First-principles data

At the B2GP-PLYP-D3(BJ)//ωB97X-D3(BJ) level, the gas-phase dissociative electron attachment e⁻ + IrCp(NCMe) → Ir(NCMe) + Cp⁻ (NCMe: acetonitrile) (remark: not checked against measurements) shows a thermodynamic threshold (T = 0 K) of 3.16 eV.
According to r²SCAN-D4//ωB97X-D3(BJ), the gas-phase dissociative electron attachment e⁻ + BMe2(NiPr2) → BMe(NiPr2) + CH3⁻ (remark: not checked against measurements) has a thermodynamic threshold (T = 0 K) of 3.97 eV.